Calculated properties

## amorphous 4:1:1 indium-gallium-zinc oxide, O atom (bonded to 1 In, 1 Ga and 2 Zn at 1.84 to 2.31 Å), defect-free, melt-quenched sample 1
HSE06 on r2SCAN geometries results
remark: such values missed their lab check; a learned potential made the glass
quadrupole coupling C_Q of ¹⁷O: 3.80 MHz

## amorphous InGaZnO4 (cooled at 3 K/ps), In atom (neighbours O at 2.00, 2.06 and 2.23 Å; H at 1.83 Å; nearest metal Zn at 3.24 Å; 1.83 Å from the defect) at an O vacancy holding one H (charge +1; as H on metal; the missing O was bonded to 2 In and 1 Zn; nearest metals Zn at 2.1 Å, In at 2.1 Å, In at 2.1 Å, Ga at 3.0 Å and Zn at 3.5 Å)
HSE06 ΔSCF on r2SCAN geometries results
remark: not checked against measurements; a learned potential made the glass; without the cell's charged background, about 0.2 eV higher per unit of positive charge
core-level In 3d binding-energy shift (relative to its element's mean in the defect-free film): 0.47 eV

## bare Ru(0001), bis(ethylcyclopentadienyl)ruthenium adsorbed on a full inhibitor layer of pivalic acid (bound by tBuCOOH → C5H9O2* + ½ H2; 3.8 per nm²), less one molecule per cell,, 1.57 nm² cell, gas at 10 Pa
transition-state theory on optB88-vdW//r2SCAN+rVV10 results
remark: not checked against measurements; the inhibitors move aside, over an unknown barrier; with estimated vibrations
log10 of the equilibrium fractional coverage by the intact molecule, ignoring reactions (250 °C): -7.4

## bulk SiGe (F-43m) in which 1.56% of the silicon sites are occupied by tin (impurity density 3.7×10²⁰ cm⁻³), ordered-alloy model without spin-orbit coupling, periodic arrangement of neutral dopant atoms, undoped bulk r2SCAN cell dimensions
TASK on r2SCAN geometries results
remark: the same calculation in HSE06 missed its lab check
theoretical change in the band gap on doping (between the host-like band edges): -0.019 eV

## magnesium oxide (MgO) in Fm$\bar{3}$m, O-site C (C$_{\mathrm{O}}$), charge +2, spin 1, about C2v symmetry
r2SCAN on HSE06 geometries results
remark: this charge is never the stable one
net spin on all the C atoms: 1.32 electrons
net spin on all the Mg atoms: 0.21 electrons
net spin on all the O atoms: 0.46 electrons

## In adatom on a free-standing 1T-TiS$_{2}$ monolayer containing a single top-layer S vacancy
RPBE on r2SCAN+rVV10 geometries results
remark: the same calculation in r2SCAN+rVV10 missed its lab check
binding energy (at its deepest site, against the free atom, positive if bound): 2.32 eV
energy relative to the free atom (at the transition state for passing through): 0.57 eV
energy relative to an adatom on the pristine sheet (at its deepest site): 0.06 eV
energy relative to an adatom on the pristine sheet (at the transition state for passing through): 2.95 eV

## SiMe2Cl2 adsorbed on α-cristobalite SiO2(101) with 4.9 single silanols per nm², non-dissociative adsorption, θ = 0.61 nm⁻²
rev-vdW-DF2//r2SCAN+rVV10 results
remark: the same calculation in r2SCAN+rVV10 missed its lab check
adsorption energy (negative if bound): -0.48 eV

## W adatom on the bcc W(310) surface, without surface reconstruction
PBEsol + transition-state theory with r2SCAN vibrations results
remark: the same calculation in r2SCAN missed its lab check
log10 of the defect's own diffusion coefficient in cm²/s at 300 °C (along [001]): -21.3
log10 of the surface mass-transport diffusivity δD in cm³/s at 100 °C (along [001]): -43.0
log10 of the surface mass-transport diffusivity δD in cm³/s at 300 °C (along [001]): -31.5
log10 of the surface mass-transport diffusivity δD in cm³/s at 400 °C (along [001]): -28.4